We ran r²SCAN on an O atom (bonded to 1 In and 2 Ga; 3.62 Å from the defect) at an O vacancy (charge 0; the missing O was bonded to 1 In, 1 Ga and 1 Zn; nearest metals Ga at 1.7 Å, Zn at 1.7 Å, In at 2.9 Å, Ga at 3.1 Å and Ga at 3.2 Å) in amorphous oxide with a metal composition of In:Ga:Zn = 1:2:1 (remark: not checked against measurements; a learned potential made the glass; includes a lasting rearrangement of the glass; with the core hole its sign may differ) and found that its ΔE_B(O 1s, initial state) with respect to the pristine-film O average is -0.17 eV and its ΔE_B(O 1s, initial state) with respect to the same site in the defect-free cell is -0.01 eV.